DFT results

Mo_2 on the α-cristobalite SiO2(101) surface, surface F concentration 4.9 nm⁻², lowest-energy structure found, unreacted with the surface
functional: HSE06+D3(BJ)//r2SCAN+rVV10
remark: the same calculation in r2SCAN+rVV10 missed its lab check; rests on an intact structure that is metastable against reacting with the surface
cluster binding energy per atom vs. separated adatoms on the surface (positive = bound): 1.14 eV
energy required to detach a single atom from the cluster onto the bare surface as an isolated adatom: 2.28 eV

Ni_5/θ-TaN(0001) with 1 ML NH occupying the next N sites, lowest-energy structure found, unreacted with the surface
functional: r2SCAN+rVV10
remark: this method missed its lab check; a lower flat form between the capping groups may have been missed; a much lower form may have been missed; rests on an intact structure that is metastable against reacting with the surface; the program warned about an electronic state; the slab's magnetism may be an artefact; a cluster changed between flat and heaped in this method; the flat form may be barely stable, or a saddle; an idealized termination
cluster binding energy per atom vs. separated adatoms on the surface (positive = bound): 0.24 eV
energy required to detach a single atom from the cluster onto the bare surface as an isolated adatom: -0.07 eV
excess energy per atom relative to the bulk metal: 1.96 eV
Eb/n relative to isolated gas-phase atoms (positive = bound): 2.89 eV
energy to split into supported clusters of 3 and 2 atoms: 1.24 eV

Bi_2 on H-terminated Si(100)-(2×1), one H per dimer atom, lowest-energy structure found, unreacted with the surface
functional: HSE06+D3(BJ)//r2SCAN+rVV10
remark: the same calculation in r2SCAN+rVV10 missed its lab check; rests on an intact structure that is metastable against reacting with the surface
cluster binding energy per atom vs. separated adatoms on the surface (positive = bound): 0.99 eV
energy required to detach a single atom from the cluster onto the bare surface as an isolated adatom: 1.97 eV

a 4-atom Pt cluster on monolayer h-BN, lowest form found, unreacted with the surface
functional: HSE06+D3(BJ)//r2SCAN+rVV10
remark: the same calculation in r2SCAN+rVV10 missed its lab check; a much lower form may have been missed
cluster binding energy per atom vs. separated adatoms on the surface (positive = bound): 1.54 eV
Eb/n relative to isolated gas-phase atoms (positive = bound): 3.03 eV
energy to split into supported clusters of 2 and 2 atoms: 3.81 eV

Bi4 cluster on W(110), lowest-energy structure found, unreacted with the surface
functional: RPBE
remark: the same calculation in r2SCAN+rVV10 missed its lab check; a larger cell may hold a lower, longer shape
cluster binding energy per atom vs. separated adatoms on the surface (positive = bound): -0.12 eV
energy required to detach a single atom from the cluster onto the bare surface as an isolated adatom: -0.19 eV
Eb/n relative to isolated gas-phase atoms (positive = bound): 3.65 eV
energy to split into supported clusters of 2 and 2 atoms: -0.23 eV

Rh2 cluster on Pt(111), lowest-energy structure found, unreacted with the surface
functional: r2SCAN+rVV10
remark: this method missed its lab check; includes a change of the slab's own moment; the program warned about an electronic state
cluster binding energy per atom vs. separated adatoms on the surface (positive = bound): 0.35 eV
energy required to detach a single atom from the cluster onto the bare surface as an isolated adatom: 0.71 eV

Co6 cluster adsorbed on clean ZrN(100), lowest-energy structure found, unreacted with the surface
functional: r2SCAN+rVV10
remark: this method missed its lab check
cluster binding energy per atom vs. separated adatoms on the surface (positive = bound): 0.87 eV
energy required to detach a single atom from the cluster onto the bare surface as an isolated adatom: 1.02 eV
Eb/n relative to isolated gas-phase atoms (positive = bound): 3.82 eV
energy to split into supported clusters of 4 and 2 atoms: 1.80 eV
energy to split into supported clusters of 3 and 3 atoms: 2.38 eV

Ni2 cluster adsorbed on clean InP(110), most stable structure found, including reactions with the surface
functional: rev-vdW-DF2
remark: the same calculation in r2SCAN+rVV10 missed its lab check; an atom lies within the surface; it reacts with the surface, and a lower structure may well be missing
cluster binding energy per atom vs. separated adatoms on the surface (positive = bound): 0.70 eV
excess energy per atom relative to the bulk metal: 0.28 eV

Re_2 on clean α-Al2O3(0001), lowest-energy structure found, unreacted with the surface
functional: r2SCAN+rVV10
remark: this method missed its lab check; the flat form isn't level
cluster binding energy per atom vs. separated adatoms on the surface (positive = bound): 1.94 eV
energy required to detach a single atom from the cluster onto the bare surface as an isolated adatom: 3.87 eV
excess energy per atom relative to the bulk metal: 4.33 eV
Eb/n relative to isolated gas-phase atoms (positive = bound): 3.63 eV

Cu_5 cluster on the clean W-terminated WC(0001) surface, lowest-energy structure found, unreacted with the surface
functional: RPBE
remark: the same calculation in r2SCAN+rVV10 missed its lab check
cluster binding energy per atom vs. separated adatoms on the surface (positive = bound): 0.17 eV
energy required to detach a single atom from the cluster onto the bare surface as an isolated adatom: 0.31 eV
excess energy per atom relative to the bulk metal: -0.04 eV
Eb/n relative to isolated gas-phase atoms (positive = bound): 3.08 eV
energy to split into supported clusters of 3 and 2 atoms: 0.51 eV

a 4-atom Pt cluster on bare TiN(111), ending in Ti, lowest form found, unreacted with the surface
functional: RPBE
remark: the same calculation in r2SCAN+rVV10 missed its lab check; a larger cell may hold a lower, longer shape; the slab's magnetism may be an artefact
cluster binding energy per atom vs. separated adatoms on the surface (positive = bound): 0.08 eV
energy required to detach a single atom from the cluster onto the bare surface as an isolated adatom: 0.18 eV
excess energy per atom relative to the bulk metal: -1.42 eV
Eb/n relative to isolated gas-phase atoms (positive = bound): 6.25 eV
energy to split into supported clusters of 2 and 2 atoms: 0.26 eV

In2 cluster on Mo(110), lowest-energy structure found, unreacted with the surface
functional: PBEsol
remark: the same calculation in r2SCAN+rVV10 missed its lab check
cluster binding energy per atom vs. separated adatoms on the surface (positive = bound): 0.12 eV
energy required to detach a single atom from the cluster onto the bare surface as an isolated adatom: 0.25 eV
Eb/n relative to isolated gas-phase atoms (positive = bound): 3.47 eV

4-atom molybdenum cluster supported on bare β-Si3N4(0001), lowest-energy structure found, unreacted with the surface
functional: r2SCAN+rVV10
remark: this method missed its lab check; an atom lies within the surface; the surface is metastable, as it has a lower form
cluster binding energy per atom vs. separated adatoms on the surface (positive = bound): -0.11 eV
energy required to detach a single atom from the cluster onto the bare surface as an isolated adatom: -0.56 eV
excess energy per atom relative to the bulk metal: 0.99 eV
Eb/n relative to isolated gas-phase atoms (positive = bound): 5.00 eV
energy to split into supported clusters of 2 and 2 atoms: -0.72 eV

3-atom Pd cluster on Ru(0001), with a full layer of H in fcc hollows, most stable structure found, including reactions with the surface
functional: PBEsol
remark: the same calculation in r2SCAN+rVV10 missed its lab check; it reacts with the surface, and a lower structure may well be missing
cluster binding energy per atom vs. separated adatoms on the surface (positive = bound): 0.55 eV
excess energy per atom relative to the bulk metal: 0.44 eV
Eb/n relative to isolated gas-phase atoms (positive = bound): 4.00 eV

Ir6 cluster adsorbed on clean IrO2(110), lowest-energy structure found, unreacted with the surface
functional: PBEsol
remark: the same calculation in r2SCAN+rVV10 missed its lab check; may include a change of the surface itself; the thin slab distorts
cluster binding energy per atom vs. separated adatoms on the surface (positive = bound): 1.97 eV
energy required to detach a single atom from the cluster onto the bare surface as an isolated adatom: 1.66 eV

Ir5 cluster adsorbed on clean RuAl(110), lowest-energy structure found, unreacted with the surface
functional: RPBE
remark: the same calculation in r2SCAN+rVV10 missed its lab check; a larger cell may hold a lower, longer shape
cluster binding energy per atom vs. separated adatoms on the surface (positive = bound): 0.55 eV
energy required to detach a single atom from the cluster onto the bare surface as an isolated adatom: 0.85 eV
excess energy per atom relative to the bulk metal: 0.67 eV
Eb/n relative to isolated gas-phase atoms (positive = bound): 5.86 eV
energy to split into supported clusters of 3 and 2 atoms: 0.69 eV

Ti6 cluster adsorbed on clean TaC(100), lowest-energy structure found, unreacted with the surface
functional: PBEsol
remark: the same calculation in r2SCAN+rVV10 missed its lab check; its magnetic state differs between methods
cluster binding energy per atom vs. separated adatoms on the surface (positive = bound): 1.09 eV
energy required to detach a single atom from the cluster onto the bare surface as an isolated adatom: 1.55 eV
excess energy per atom relative to the bulk metal: 0.41 eV
Eb/n relative to isolated gas-phase atoms (positive = bound): 5.41 eV
energy to split into supported clusters of 4 and 2 atoms: 1.29 eV
energy to split into supported clusters of 3 and 3 atoms: 2.27 eV

Ag5 cluster on Cu(100), lowest-energy structure found, unreacted with the surface
functional: RPBE
remark: the same calculation in r2SCAN+rVV10 missed its lab check; a larger cell may hold a lower, longer shape
cluster binding energy per atom vs. separated adatoms on the surface (positive = bound): 0.12 eV
energy required to detach a single atom from the cluster onto the bare surface as an isolated adatom: 0.13 eV
excess energy per atom relative to the bulk metal: 0.00 eV
Eb/n relative to isolated gas-phase atoms (positive = bound): 2.02 eV
energy to split into supported clusters of 3 and 2 atoms: 0.13 eV

a 5-atom Mo cluster on monolayer 1T-HfS2, lowest form found, unreacted with the surface
functional: rev-vdW-DF2
remark: the same calculation in r2SCAN+rVV10 missed its lab check; rests on an intact structure that is metastable against reacting with the surface
cluster binding energy per atom vs. separated adatoms on the surface (positive = bound): 0.40 eV
energy required to detach a single atom from the cluster onto the bare surface as an isolated adatom: 0.30 eV
excess energy per atom relative to the bulk metal: 2.27 eV
Eb/n relative to isolated gas-phase atoms (positive = bound): 4.49 eV
energy to split into supported clusters of 3 and 2 atoms: 2.45 eV

Cu5 cluster on Ir(111), lowest-energy structure found, unreacted with the surface
functional: RPBE
remark: the same calculation in r2SCAN+rVV10 missed its lab check
cluster binding energy per atom vs. separated adatoms on the surface (positive = bound): 0.19 eV
energy required to detach a single atom from the cluster onto the bare surface as an isolated adatom: 0.31 eV
excess energy per atom relative to the bulk metal: 0.10 eV
Eb/n relative to isolated gas-phase atoms (positive = bound): 2.93 eV
energy to split into supported clusters of 3 and 2 atoms: 0.42 eV

Ru2 cluster adsorbed on clean MgO(100), lowest-energy structure found, unreacted with the surface
functional: PBEsol
remark: the same calculation in r2SCAN+rVV10 missed its lab check
cluster binding energy per atom vs. separated adatoms on the surface (positive = bound): 1.56 eV
energy required to detach a single atom from the cluster onto the bare surface as an isolated adatom: 3.12 eV
excess energy per atom relative to the bulk metal: 4.53 eV
Eb/n relative to isolated gas-phase atoms (positive = bound): 3.24 eV

a 4-atom Ag cluster on monolayer MoS2, lowest form found, unreacted with the surface
functional: r2SCAN+rVV10
remark: this method missed its lab check
cluster binding energy per atom vs. separated adatoms on the surface (positive = bound): 0.86 eV
excess energy per atom relative to the bulk metal: 1.45 eV
Eb/n relative to isolated gas-phase atoms (positive = bound): 1.72 eV
energy to split into supported clusters of 2 and 2 atoms: 1.39 eV

Zn6 cluster adsorbed on the clean (-111) surface of monoclinic HfO2, lowest-energy structure found, unreacted with the surface
functional: rev-vdW-DF2
remark: the same calculation in r2SCAN+rVV10 missed its lab check
cluster binding energy per atom vs. separated adatoms on the surface (positive = bound): 0.19 eV
energy required to detach a single atom from the cluster onto the bare surface as an isolated adatom: 0.26 eV
excess energy per atom relative to the bulk metal: 0.65 eV
Eb/n relative to isolated gas-phase atoms (positive = bound): 0.45 eV
energy to split into supported clusters of 4 and 2 atoms: 0.57 eV
energy to split into supported clusters of 3 and 3 atoms: 0.52 eV

2-atom titanium cluster supported on bare β-Mo2N(001), lowest-energy structure found, unreacted with the surface
functional: r2SCAN+rVV10
remark: this method missed its lab check; rests on an intact structure that is metastable against reacting with the surface; the slab's magnetism may be an artefact
cluster binding energy per atom vs. separated adatoms on the surface (positive = bound): 0.34 eV
energy required to detach a single atom from the cluster onto the bare surface as an isolated adatom: 0.69 eV
excess energy per atom relative to the bulk metal: 0.45 eV
Eb/n relative to isolated gas-phase atoms (positive = bound): 4.43 eV

Mo_5/W2N(001), tetragonal β-Mo2N prototype, unterminated, lowest-energy structure found, unreacted with the surface
functional: PBEsol
remark: the same calculation in r2SCAN+rVV10 missed its lab check; rests on an intact structure that is metastable against reacting with the surface; the surface is metastable, as it has a lower form
cluster binding energy per atom vs. separated adatoms on the surface (positive = bound): 0.73 eV
energy required to detach a single atom from the cluster onto the bare surface as an isolated adatom: 0.79 eV
excess energy per atom relative to the bulk metal: 1.15 eV
Eb/n relative to isolated gas-phase atoms (positive = bound): 5.97 eV
energy to split into supported clusters of 3 and 2 atoms: 1.66 eV

molybdenum cluster (n = 2) on a monolayer WSe2 support, lowest-energy structure found, unreacted with the surface
functional: PBEsol
remark: the same calculation in r2SCAN+rVV10 missed its lab check; rests on an intact structure that is metastable against reacting with the surface
cluster binding energy per atom vs. separated adatoms on the surface (positive = bound): 1.92 eV
energy required to detach a single atom from the cluster onto the bare surface as an isolated adatom: 3.83 eV
excess energy per atom relative to the bulk metal: 4.25 eV
Eb/n relative to isolated gas-phase atoms (positive = bound): 2.87 eV

a 5-atom Cu cluster on Ge(100)-(2×1), with one H on each dimer atom, lowest form found, unreacted with the surface
functional: PBEsol
remark: the same calculation in r2SCAN+rVV10 missed its lab check; an atom lies within the surface; includes the cost of raising sunken adatoms to the surface; rests on an intact structure that is metastable against reacting with the surface
cluster binding energy per atom vs. separated adatoms on the surface (positive = bound): 0.63 eV

Cu4/4H-SiC(0001):H (one H on each top-layer Si), lowest-energy structure found, unreacted with the surface
functional: r2SCAN+rVV10
remark: this method missed its lab check; rests on an intact structure that is metastable against reacting with the surface
cluster binding energy per atom vs. separated adatoms on the surface (positive = bound): 1.33 eV
energy required to detach a single atom from the cluster onto the bare surface as an isolated adatom: 1.86 eV
excess energy per atom relative to the bulk metal: 2.06 eV
Eb/n relative to isolated gas-phase atoms (positive = bound): 2.07 eV
energy to split into supported clusters of 2 and 2 atoms: 1.70 eV

a 4-atom Ru cluster on bare GaN(10-10), lowest form found, unreacted with the surface
functional: rev-vdW-DF2
remark: the same calculation in r2SCAN+rVV10 missed its lab check; a larger cell may hold a lower, longer shape
cluster binding energy per atom vs. separated adatoms on the surface (positive = bound): 1.61 eV
energy required to detach a single atom from the cluster onto the bare surface as an isolated adatom: 2.96 eV
excess energy per atom relative to the bulk metal: 2.24 eV
Eb/n relative to isolated gas-phase atoms (positive = bound): 4.92 eV
energy to split into supported clusters of 2 and 2 atoms: 1.43 eV

a 5-atom Ir cluster on bare α-MoO3(010), lowest form found, unreacted with the surface
functional: PBEsol
remark: the same calculation in r2SCAN+rVV10 missed its lab check
cluster binding energy per atom vs. separated adatoms on the surface (positive = bound): 0.79 eV
excess energy per atom relative to the bulk metal: 2.50 eV
Eb/n relative to isolated gas-phase atoms (positive = bound): 5.88 eV
energy to split into supported clusters of 3 and 2 atoms: 1.54 eV

Zn5 cluster adsorbed on clean AlN(10-10), lowest-energy structure found, unreacted with the surface
functional: r2SCAN+rVV10
remark: this method missed its lab check
cluster binding energy per atom vs. separated adatoms on the surface (positive = bound): 0.25 eV
energy required to detach a single atom from the cluster onto the bare surface as an isolated adatom: 0.89 eV
excess energy per atom relative to the bulk metal: 0.36 eV
Eb/n relative to isolated gas-phase atoms (positive = bound): 1.33 eV
energy to split into supported clusters of 3 and 2 atoms: 1.16 eV